First-principles data

compound  symmetry  system  functional  remark  defect formation energy [eV]
V₃Sn  P4/mmm, #123  neutral Sn-site vacancy, V-rich limit, 32-atom supercell  PET-OMat-S (machine-learned potential)  -  2.66
Mg₃ZnO₄  C2/m, #12  neutral Mg-site vacancy (site 3 of 3), 32-atom simulation cell, with respect to the elemental phases  SevenNet-0 (machine-learned potential)  -  7.27
Sn₄S₆SeTe  P3m1, #156  neutral Se on the Sn site (site 4 of 4), 36-atom simulation cell, with respect to the elemental phases  HSE06+D3(BJ)  doubtful: it includes the strain energy of another functional's geometry  2.92
VCrMnGe  F4̄3m, #216  neutral vanadium on the Mn site, 32-atom simulation cell, with respect to the elemental phases  r2SCAN+rVV10  doubtful: it includes the strain energy of another functional's geometry  -0.24
CsCu3S2  P-3m1  neutral Cu-on-S antisite, 36-atom cell, from the pure elements  MACE-MPA-0+D3(BJ) (machine-learned potential)  -  4.21
NbVW₂  F4̄3m, #216  neutral vanadium-site vacancy, 32-atom simulation cell, with respect to the elemental phases  HSE06  doubtful: it includes the strain energy of another functional's geometry  3.63
Pt₂Cu₃  P4₂/m, #84  neutral Pt-site vacancy, Cu-rich limit, 40-atom supercell  r2SCAN+SOC  doubtful: it includes the strain energy of another functional's geometry  0.98
Ti3Ni4Si4  C2/m  neutral Ti-on-Ni antisite, 33-atom cell, from the pure elements  optB88-vdW  doubtful: it includes the strain energy of another functional's geometry  2.19
Zr5C2N3  I4/mmm  neutral C vacancy, 50-atom cell, from the pure elements  r2SCAN+rVV10  -  1.63
CuHgInTe3  Cm  neutral Cu-on-Te antisite (next to 1 Cu, 1 Hg and 2 In), 36-atom cell, from the pure elements  PBEsol  doubtful  2.53
CaAg4P2  Cmmm  neutral Ag vacancy (12-fold site), 35-atom cell, from the pure elements  PBEsol  -  0.56
ZnInF₅  C2/c, #15  neutral F-site vacancy (site 2 of 3), 28-atom simulation cell, with respect to the elemental phases  r2SCAN+D3(BJ)  -  5.45
SrLaRu2Ge2  P4mm  neutral Sr vacancy, 24-atom cell, from the pure elements  PET-OMat-S (machine-learned potential)  -  1.86
Mn3Co4Pt  P4mm  neutral Co vacancy (next to 4 Co and 8 Mn), 32-atom cell, from the pure elements  PBEsol  doubtful  2.45
HfTi₃Ga₂  Pmc2₁, #26  neutral Ga-site vacancy (next to 1 Hf and 8 Ti), 24-atom simulation cell, with respect to the elemental phases  HSE06  doubtful: it includes the strain energy of another functional's geometry  2.88
CaMn₂Bi₂  P3̄m1, #164  neutral Mn on the Bi site, 30-atom simulation cell, with respect to the elemental phases  PBEsol  doubtful  3.05
Pb₂ZrTiO₆ (lead zirconate titanate 50/50)  Cm, #8  neutral Zr-site vacancy, 40-atom simulation cell, with respect to the elemental phases  AM05  doubtful: it includes the strain energy of another functional's geometry  13.60
Hg₈STe₇  Fmm2, #42  neutral Hg-site vacancy (site 1 of 4), 32-atom simulation cell, with respect to the elemental phases  r2SCAN  -  1.47
Co₃Ni₄Al₇  Pm, #6  neutral C in an interstitial position, 28-atom simulation cell, with respect to the elemental phases  HSE06  doubtful: it includes the strain energy of another functional's geometry  3.12
Sr₂Ag₄SnGe₃  P4̄m2, #115  neutral Ge-site vacancy (5-fold site), 30-atom simulation cell, with respect to the elemental phases  HSE06  doubtful: it includes the strain energy of another functional's geometry  0.91
La₂Pd₅Si₂  P4/mmm, #123  neutral Pd on the La site (12-fold site), 36-atom simulation cell, with respect to the elemental phases  HSE06  doubtful: it includes the strain energy of another functional's geometry  2.94
ZrP (zirconium monophosphide)  R3m, #160  neutral P-site vacancy (site 1 of 2), P-rich limit, 28-atom supercell  PBEsol  -  3.76
AuCu₄Sn  F4̄3m, #216  neutral Au-site vacancy, 24-atom simulation cell, with respect to the elemental phases  r2SCAN  doubtful  0.66
La₈Ir₃Te₄Se  R3̄m, #166  neutral Ir-site vacancy, 32-atom simulation cell, with respect to the elemental phases  OFR2  doubtful: it includes the strain energy of another functional's geometry  1.90
SrLaAsS  R3m, #160  neutral La-site vacancy, 28-atom simulation cell, with respect to the elemental phases  HSE06  doubtful: it includes the strain energy of another functional's geometry  7.29
Lu₂Ge₂O₇ (lutetium digermanate)  C2/m, #12  neutral O-site vacancy (site 2 of 3), 33-atom simulation cell, with respect to the elemental phases  r2SCAN  -  4.50
Ir₃Pt  P4/mmm, #123  neutral Ir-site vacancy (next to 12 Ir), Ir-rich limit, 48-atom supercell  HSE06  doubtful: it includes the strain energy of another functional's geometry  2.09
Y₂ZnAl₃  Fmmm, #69  neutral Y-site vacancy (next to 8 Al, 2 Y and 4 Zn), 36-atom simulation cell, with respect to the elemental phases  r2SCAN  doubtful  3.27
TcF₂Cl₂  Cmmm, #65  neutral Tc-site vacancy, 30-atom simulation cell, with respect to the elemental phases  r2SCAN+SOC  doubtful: it includes the strain energy of another functional's geometry  6.44
Cd2ZnSSe2  Pm  neutral Cd vacancy (site 2 of 4), 48-atom cell, from the pure elements  BEEF-vdW  doubtful: it includes the strain energy of another functional's geometry  2.40
Al₂Se₃ (aluminium selenide)  P3m1, #156  neutral Se-site vacancy (site 2 of 3), Se-rich limit, 45-atom supercell  PBEsol+D3  doubtful: it includes the strain energy of another functional's geometry  3.48
TiMo2Se2Te4  P3m1  neutral Mo vacancy (site 2 of 2), 36-atom cell, from the pure elements  MACE-MPA-0 (machine-learned potential)  doubtful: it includes the strain energy of another functional's geometry  2.13